Relaxed structures from a DFT study of the reaction N-GaMe2* + NH3 + NH3 → N-GaMe(NH2)* + CH4 + NH3 (co-reactant's ligand exchange; following N-H* + GaMe3 → N-GaMe2* + CH4; the grafted Ga is bonded to one N and one NH2 of the surface) on GaN(10-10), with one NH2 on each top Ga and one H on each top N

They can include metastable forms, forms that only their symmetry keeps from distorting, and reference structures, such as a clean host or a free molecule. Many lattices were held, and may come from another functional. Learned potentials proposed many of the starting structures, and made any amorphous part.

A slab (1 C, 49 Ga, 40 H and 61 N atoms), relaxed in r2SCAN+rVV10 with the first 72 atoms held:
151
Lattice="10.8451 0 0 -4.9375 9.0948 0 0 0 32.5" pbc="T T F"
H 2.153 0.94 6
H 4.947 2.454 6.001
H 7.739 3.969 6
H -0.313 5.485 6.001
H 2.476 7.002 6
H 5.27 8.517 6.001
H 4.32 0.944 6.148
H 7.113 2.458 6.148
H -0.94 3.975 6.149
H 1.854 5.49 6.149
H 4.644 7.007 6.148
H -3.407 8.523 6.148
N 1.445 0.383 6.471
N 4.237 1.899 6.471
N 7.03 3.414 6.471
N -1.023 4.93 6.472
N 1.769 6.446 6.472
N 4.561 7.962 6.471
H 8.385 1.216 7.479
H 0.332 2.733 7.479
H 3.125 4.248 7.479
H 5.918 5.764 7.479
H -2.136 7.279 7.479
H 0.656 8.796 7.479
Ga 1.394 0.711 8.309
Ga 4.186 2.227 8.309
Ga 6.978 3.742 8.309
Ga -1.074 5.258 8.31
Ga 1.718 6.775 8.31
Ga 4.51 8.29 8.309
N 8.537 0.934 8.448
N 0.484 2.45 8.448
N 3.276 3.966 8.448
N 6.068 5.481 8.448
N -1.985 6.997 8.448
N 0.807 8.513 8.448
Ga 6.809 0.778 9.312
N 3.084 0.95 9.274
Ga -1.244 2.294 9.312
N 5.876 2.466 9.274
Ga 1.548 3.81 9.312
N 8.668 3.982 9.274
Ga 4.341 5.326 9.312
N 0.615 5.498 9.275
Ga -3.712 6.842 9.312
N 3.407 7.013 9.274
Ga -0.92 8.357 9.312
N 6.199 8.529 9.274
N 7.122 0.198 11.128
Ga 2.79 1.514 11.105
N -0.93 1.714 11.127
Ga 5.582 3.03 11.106
N 1.862 3.23 11.127
Ga 8.374 4.546 11.106
N 4.654 4.746 11.127
Ga 0.321 6.062 11.106
N -3.399 6.261 11.127
Ga 3.113 7.577 11.106
N -0.607 7.777 11.128
Ga 5.905 9.093 11.105
Ga 5.421 0.001 12.048
N 1.697 0.198 12.031
Ga 8.213 1.517 12.047
N 4.49 1.714 12.031
Ga 0.16 3.033 12.048
N 7.282 3.229 12.032
Ga 2.952 4.549 12.048
N -0.771 4.745 12.031
Ga 5.744 6.064 12.048
N 2.021 6.261 12.031
Ga -2.309 7.58 12.048
N 4.813 7.777 12.031
Ga 1.398 0.758 13.869
N 8.516 0.955 13.88
Ga 4.188 2.266 13.875
N 0.458 2.468 13.874
Ga 6.978 3.789 13.868
N 3.256 3.983 13.878
Ga -1.073 5.309 13.868
N 6.053 5.507 13.884
Ga 1.714 6.826 13.864
N -2.006 7.02 13.889
Ga 4.509 8.337 13.867
N 0.784 8.536 13.883
Ga 6.81 0.766 14.808
N 3.083 0.958 14.793
Ga 9.605 2.276 14.799
N 5.894 2.482 14.787
Ga 1.552 3.78 14.793
N -2.168 3.994 14.801
Ga 4.35 5.295 14.792
N 0.629 5.503 14.791
Ga -3.703 6.823 14.811
N 3.418 7.012 14.79
Ga -0.917 8.35 14.819
N 6.21 8.533 14.799
Ga -0.006 0.032 16.612
N 7.111 0.197 16.633
N -0.935 1.723 16.635
Ga 5.536 2.976 16.647
N 1.842 3.221 16.621
Ga 8.364 4.56 16.621
N 4.653 4.734 16.636
Ga 0.307 6.092 16.606
Ga 3.084 7.607 16.601
N -0.617 7.776 16.649
Ga 2.853 1.541 16.657
N 7.427 6.258 16.673
N 1.707 0.183 17.502
N 7.301 3.199 17.501
Ga 2.948 4.509 17.527
N -0.758 4.736 17.496
Ga 5.709 6.056 17.539
N 2.04 6.224 17.499
N 4.811 7.768 17.488
Ga 5.391 0.042 17.619
Ga 8.228 1.46 17.588
N 4.499 1.708 17.555
Ga 0.164 3.012 17.59
Ga -2.293 7.56 17.602
H -0.941 5.117 18.432
H 1.87 6.604 18.435
H 4.618 8.154 18.423
H 1.566 0.521 18.457
H 7.128 3.446 18.476
H 3.88 2.971 19.036
N 8.591 0.811 19.327
N 3.319 3.804 19.303
N 0.906 8.391 19.328
N 0.499 2.563 19.405
N -1.955 6.949 19.37
N 5.772 5.674 19.479
H 7.829 0.208 19.64
H 0.301 7.608 19.568
H -0.005 1.721 19.676
H 2.44 3.4 19.656
H 6.577 5.102 19.731
H -2.771 6.557 19.826
H 5.94 6.574 19.931
H 8.725 1.521 20.04
H 0.179 3.286 20.046
H -1.639 7.695 19.985
H 0.768 9.069 20.074
H 2.656 6.958 20.384
Ga 4.206 4.931 20.632
N 3.044 6.307 21.058
H 5.775 3.159 21.621
H 3.224 6.814 21.914
C 5.115 3.922 22.048
H 4.395 3.409 22.691
H 5.724 4.571 22.684
